Calculated properties

With HSE06, we obtain for Sr2MgSbAs [Cmc2_1] (remark: doubtful: it includes the strain energy of another functional's geometry) an enthalpy of mixing ΔH_mix from the Cmc21 end members Sr2MgSb2 and Sr2MgAs2 of -2.307 meV per atom.